Calculations on ruthenium monoaluminide (RuAl) in P4/mmm, #123 with PBEsol yield a R(589 nm) of 28.73 %, a 589 nm extinction coefficient of 1.483 and a 193 nm extinction coefficient of 1.054.